formula  case  functional  remark  result
OH/H-terminated Si(100)-(2×1), one of each per dimer, with all OH groups on the same side of the dimer row  reaction O-H* + HfCl4 → O-HfCl3* + HCl (first ligand exchange), 1.18 nm² supercell  transition-state theory on ωB97M-V//r2SCAN+rVV10  r2SCAN+rVV10 missed its lab check on barriers  lg(k/s⁻¹), adsorbed state → TS, at 100 °C 2.4; lg(k/s⁻¹), adsorbed state → TS, at 200 °C 4.6; lg(k/s⁻¹), adsorbed state → TS, at 300 °C 6.0; lg(k/s⁻¹), adsorbed state → TS, at 400 °C 7.1
amorphous SiO2 with 4.1 OH per nm²  reaction O-H* + (O)2Si(OEt)2* → (O)3Si(OEt)* + EtOH (later ligand exchange; following O-H* + Si(OEt)4 → O-Si(OEt)3* + EtOH and then O-H* + O-Si(OEt)3* → (O)2Si(OEt)2* + EtOH; the grafted Si is bonded to two O of the surface), 1.45 nm² cell  transition-state theory on ωB97M-V//r2SCAN+rVV10 with a CCSD(T) cluster correction  r2SCAN+rVV10 missed its lab check on barriers; may be largely strain; one patch of a glass that a learned potential made  decadic logarithm of the kinetic constant for passing over the barrier, k in s⁻¹, at 100 °C -12.3; decadic logarithm of the kinetic constant for passing over the barrier, k in s⁻¹, at 200 °C -7.0; decadic logarithm of the kinetic constant for passing over the barrier, k in s⁻¹, at 300 °C -3.6; decadic logarithm of the kinetic constant for passing over the barrier, k in s⁻¹, at 400 °C -1.2
Ge(111), with one H on each top Ge atom  etch step (*Ge)3GeF + HF(g) + HF(g) → (*Ge)2GeF2 + *GeH + HF(g) (HF breaking the Ge-Ge back bond, with a second HF as the proton's relay), 1.25 nm² cell  transition-state theory on r2SCAN+rVV10  this method missed its lab check on barriers  log₁₀[k(25 °C)/s⁻¹] for reaction from the adsorbed complex -21.6; log₁₀[k(250 °C)/s⁻¹] for reaction from the adsorbed complex -7.1; log₁₀[k(600 °C)/s⁻¹] for reaction from the adsorbed complex 0.6
unrelaxed (coherent) Si₀.₇₅Ge₀.₂₅(001)-(2×1) layer with the in-plane lattice of Si, −1.0% strain, H-terminated surface  reaction H* + H* → H2(g) (recombinative desorption) at the two atoms of one dimer (Si-H and Ge-H), 2.36 nm² supercell  transition-state theory on ωB97M-V//r2SCAN+rVV10  r2SCAN+rVV10 missed its lab check on barriers; a higher saddle may lie on the way; one random arrangement of the alloy; other bonds change too; the surface rearranged as it relaxed  decadic logarithm of the kinetic constant for passing over the barrier, k in s⁻¹, at 400 °C -5.0; decadic logarithm of the kinetic constant for passing over the barrier, k in s⁻¹, at 600 °C -0.7; decadic logarithm of the kinetic constant for passing over the barrier, k in s⁻¹, at 800 °C 1.9; decadic logarithm of the kinetic constant for passing over the barrier, k in s⁻¹, at 1000 °C 3.8
AlN(10-10), with one NH2 on each top Al and one H on each top N  reaction N-AlMe2* + NH3 + NH3 → N-AlMe(NH2)* + CH4 + NH3 (co-reactant's ligand exchange; following N-H* + AlMe3 → N-AlMe2* + CH4; the grafted Al is bonded to one N and one NH2 of the surface), 0.93 nm² cell  transition-state theory on ωB97M-V//r2SCAN+rVV10  r2SCAN+rVV10 missed its lab check on barriers; a higher saddle may lie on the way  lg(k/s⁻¹), adsorbed state → TS, at 100 °C -17.8; lg(k/s⁻¹), adsorbed state → TS, at 200 °C -11.8; lg(k/s⁻¹), adsorbed state → TS, at 300 °C -7.8; lg(k/s⁻¹), adsorbed state → TS, at 400 °C -5.0
otherwise clean Ge(001)-2×1, with its top layer of Si  reaction H* + H* → H2(g) (recombinative desorption) at the two atoms of one dimer (Si-H and Si-H), 2.56 nm² cell  transition-state theory on RPBE//r2SCAN+rVV10  r2SCAN+rVV10 missed its lab check on barriers  decadic logarithm of the kinetic constant for passing over the barrier, k in s⁻¹, at 300 °C -5.9; decadic logarithm of the kinetic constant for passing over the barrier, k in s⁻¹, at 400 °C -3.0; decadic logarithm of the kinetic constant for passing over the barrier, k in s⁻¹, at 500 °C -0.8
LaF3(0001)  ligand transfer F* + AlCl(CH3)2 → CH3* + AlFCl(CH3), which hands CH3 to a top La atom (originally bonded to 9 F), 1.33 nm² cell  transition-state theory on r2SCAN+rVV10  this method missed its lab check on barriers; a higher saddle may lie on the way; a lower path may exist; the products lie above the transition state  log10 of the rate coefficient in s⁻¹ for crossing the activation barrier from the adsorbed state, 150 °C -14.0; log10 of the rate coefficient in s⁻¹ for crossing the activation barrier from the adsorbed state, 250 °C -9.0; log10 of the rate coefficient in s⁻¹ for crossing the activation barrier from the adsorbed state, 350 °C -5.6
Cu(111) with 1.1 I per nm² on its terrace  etch step *CuI + *I → CuI2(g) (the Cu is an adatom, and takes I from the terrace), 0.88 nm² cell  transition-state theory on rev-vdW-DF2//r2SCAN+rVV10  not checked against measurements; the products lie above the transition state  decimal logarithm of the rate constant for surmounting the barrier (s⁻¹) at T = 25 °C 11.1; decimal logarithm of the rate constant for surmounting the barrier (s⁻¹) at T = 250 °C 11.7; decimal logarithm of the rate constant for surmounting the barrier (s⁻¹) at T = 600 °C 12.0
clean Si(001)-(2×1) surface  reaction SiH3CH3(g) → SiH2CH3* + H* (dissociative adsorption; SiH2CH3 goes to the Sb atom and H to the Si atom) at the two atoms of one dimer (bare Si and bare Sb), 2.36 nm² supercell  transition-state theory on r2SCAN+rVV10  this method missed its lab check on barriers  lg(k/s⁻¹), adsorbed state → TS, at 800 °C 9.1; lg(k/s⁻¹), adsorbed state → TS, at 1000 °C 9.6
otherwise H-covered 4H-SiC(000-1)  reaction BH2* → BH* + H* (decomposition of an adsorbed fragment; the group's H moves to a surface C atom that is two bonds from its site) at two neighbouring top atoms (C-BH2 and bare C), 0.98 nm² cell  transition-state theory on r2SCAN+rVV10  this method missed its lab check on barriers  decadic logarithm of the kinetic constant for passing over the barrier, k in s⁻¹, at 1100 °C 9.1; decadic logarithm of the kinetic constant for passing over the barrier, k in s⁻¹, at 1350 °C 9.7; decadic logarithm of the kinetic constant for passing over the barrier, k in s⁻¹, at 1600 °C 10.2
(111) surface of aluminum carrying 0.9 Br per nm² on the terrace  etch step *AlBr + *Br → AlBr2(g) (the Al is an adatom, and takes Br from the terrace), 1.10 nm² supercell  transition-state theory on RPBE//r2SCAN+rVV10  not checked against measurements; the products lie above the transition state; the saddle may be that of another motion  decimal logarithm of the rate constant for surmounting the barrier (s⁻¹) at T = 25 °C 11.4; decimal logarithm of the rate constant for surmounting the barrier (s⁻¹) at T = 250 °C 11.8; decimal logarithm of the rate constant for surmounting the barrier (s⁻¹) at T = 600 °C 12.1
H/Si(001)-(2×1) with one subsurface P atom under the active site  reaction Si2H6(g) + H* → SiH3* + SiH4(g) (exchange with a surface group; the molecule's Si atom gives one of its own H atoms to the leaving group, and takes the surface's) at a surface Si atom, 2.36 nm² supercell  transition-state theory on r2SCAN+rVV10  not checked against measurements  lg(k/s⁻¹), adsorbed state → TS, at 800 °C 4.0
hydroxylated hexagonal La₂O₃(0001) at a coverage of 10.0 OH per nm²  reaction O-H* + O-Hf(NEtMe)3* → (O)2Hf(NEtMe)2* + HNEtMe (later ligand exchange; following O-H* + Hf(NEtMe)4 → O-Hf(NEtMe)3* + HNEtMe; the grafted Hf is bonded to one O and one OH of the surface), 1.20 nm² supercell  transition-state theory on r2SCAN+rVV10  this method missed its lab check on barriers  decadic logarithm of the kinetic constant for passing over the barrier, k in s⁻¹, at 100 °C 10.8; decadic logarithm of the kinetic constant for passing over the barrier, k in s⁻¹, at 200 °C 11.2; decadic logarithm of the kinetic constant for passing over the barrier, k in s⁻¹, at 300 °C 11.5; decadic logarithm of the kinetic constant for passing over the barrier, k in s⁻¹, at 400 °C 11.7
clean GaAs(001)-β2(2×4)  reaction AsH2C(CH3)3(g) → AsHC(CH3)3* + H* (dissociative adsorption; AsHC(CH3)3 goes to the Ga atom and H to the As atom) at a threefold atom at the trench's edge and the dimer atom that it bears (bare Ga and bare As), 2.55 nm² supercell  transition-state theory on ωB97M-V//r2SCAN+rVV10  r2SCAN+rVV10 missed its lab check on barriers  lg(k/s⁻¹), adsorbed state → TS, at 400 °C 2.6; lg(k/s⁻¹), adsorbed state → TS, at 550 °C 4.5; lg(k/s⁻¹), adsorbed state → TS, at 700 °C 5.8
clean Si(001)-2x1 with its in-plane lattice constant changed by −3.0%  reaction Te (adatom) + Si (top layer) → Te (top layer) + Si (adatom) (an adatom's exchange into the top layer), 2.22 nm² supercell  transition-state theory on rev-vdW-DF2//r2SCAN+rVV10  not checked against measurements  decadic logarithm of the kinetic constant for passing over the barrier, k in s⁻¹, at 400 °C 1.7; decadic logarithm of the kinetic constant for passing over the barrier, k in s⁻¹, at 600 °C 4.3; decadic logarithm of the kinetic constant for passing over the barrier, k in s⁻¹, at 800 °C 5.9; decadic logarithm of the kinetic constant for passing over the barrier, k in s⁻¹, at 1000 °C 7.1
clean Si(001)-(2×1) with one subsurface As atom just below the reaction site  reaction SiH3CH3(g) → SiH2CH3* + H* (dissociative adsorption) at the two atoms of one dimer (bare Si and bare Si), 2.36 nm² supercell  transition-state theory on rev-vdW-DF2//r2SCAN+rVV10  r2SCAN+rVV10 missed its lab check on barriers; its electronic state is in doubt  lg(k/s⁻¹), adsorbed state → TS, at 400 °C 9.2; lg(k/s⁻¹), adsorbed state → TS, at 600 °C 9.9; lg(k/s⁻¹), adsorbed state → TS, at 800 °C 10.3; lg(k/s⁻¹), adsorbed state → TS, at 1000 °C 10.6